First-principles data

## a Si dangling bond (backed by three Si) near the interface of SiO2 on Si0.75Ge0.25(001) strained to Si, 0.8 Å into the Si0.75Ge0.25 from interface 2, total charge +1, reaction: Si-F → bare Si + F in a nearby bond
r²SCAN results
remark: one path at one site in one model; not checked against measurements
ETS (ref. neutral passivated site + h⁺ at the Si0.75Ge0.25 VBM): 2.60 eV